First-principles data

With DFT-PBEsol, we obtain for RbLuS2 (R-3m) (remark: without LO-TO splitting) a top zone-centre optical mode of 280 cm^-1.

With DFT-PBEsol, we obtain for SiGe (P-6m2) (+2.4% biaxial strain in the (0001) plane) a Debye temperature (elastic) of 437.4 K.